According to LDA, tin selenide [P3m1] (on the lattice of SnS) (remark: doubtful: it relaxed to a cell whose proportions differ from the given one's by over 8%) has a DOS within ~0.2 eV of EF of 0.197 states/eV per atom and an avg. Fermi velocity vF of 8.205 10⁵ m/s.
According to r²SCAN, Ru2YP2 [I4/mmm] has a DOS within ~0.2 eV of EF of 0.357 states/eV per atom.
According to r²SCAN, Al5CoY [P4/mmm] (+3% uniaxial strain along [100]) has a DOS within ~0.2 eV of EF of 0.264 states/eV per atom, an energy relative to the unstrained structure of 9.099 meV atom⁻¹ and an axial stress under uniaxial loading (tensile positive) of 5.719 GPa.
At the HSE06 level, PdV5 [Cmmm] shows a DOS within ~0.2 eV of EF of 0.600 states/eV per atom.
According to LDA, barium disilicide [P6/mmm] (-3% biaxial strain in the (11-20) plane) has a DOS within ~0.2 eV of EF of 0.491 states/eV per atom, an avg. Fermi velocity vF of 5.426 10⁵ m/s and a mean biaxial stress (tension positive) of -3.651 GPa.
At the PBEsol level, B1 chromium monocarbide (+1.6% biaxial strain in the (110) plane, other dimensions held) shows a DOS within ~0.2 eV of EF of 1.079 states/eV per atom, an avg. Fermi velocity vF of 2.593 10⁵ m/s, a spin polarization P close to the Fermi level of 47.12 %, a highest spin moment of any atom of 1.049 μ_B, an energy relative to the unstrained structure of 9.158 meV atom⁻¹ and a mean biaxial stress (tension positive) of 8.735 GPa.
According to HSE06, ZnLa2O2 [I4/mmm] has a DOS within ~0.2 eV of EF of 0.356 states/eV per atom, a GH of 23.13 GPa, a Young's modulus E in the Hill approximation of 61.25 GPa, a C11 of 115.8 GPa, a C12 of 43.47 GPa and a C13 of 32.05 GPa.
At the PBEsol level, hexagonal hafnium diboride (+0.75% biaxial strain in the (10-10) plane) shows a DOS within ~0.2 eV of EF of 0.094 states/eV per atom, an energy relative to the unstrained structure of 2.122 meV atom⁻¹ and a mean biaxial stress (tension positive) of 4.748 GPa.
According to HSE06, ZnPdLa2As2O2 [P-4m2] (+2.4% biaxial strain in the (110) plane) has a DOS within ~0.2 eV of EF of 0.353 states/eV per atom, an energy relative to the unstrained structure of 8.544 meV atom⁻¹ and a mean biaxial stress (tension positive) of 2.967 GPa.
According to HISS, IrPtAl4 [C2/m] has a DOS within ~0.2 eV of EF of 0.152 states/eV per atom.
At the LAK level, SnSc2Sb [R-3m] (on the lattice of Sc2SnAs) shows a DOS within ~0.2 eV of EF of 0.311 states/eV per atom and an avg. Fermi velocity vF of 6.929 10⁵ m/s.
According to HSE06, Y2NBi [P4/nmm] has a DOS within ~0.2 eV of EF of 0.048 states/eV per atom.
At the revTPSS level, RuNbO4 [Cmmm] (remark: doubtful: the cells may be in different spin or electronic states, so their differences needn't come from the stated change) shows a DOS within ~0.2 eV of EF of 0.659 states/eV per atom.
According to revTPSS, ordered TlAuSe1.5S0.5 [Amm2] (+2.4% uniaxial strain along [010]) has a DOS within ~0.2 eV of EF of 0.059 states/eV per atom.
At the r²SCAN level, W3Ta2CN4 [P-6m2] (on the lattice of Ta2Nb3CN4) shows a DOS within ~0.2 eV of EF of 0.372 states/eV per atom.
According to BEEF-vdW, Ti2PtLiIn2 [P-6m2] has a DOS within ~0.2 eV of EF of 0.911 states/eV per atom.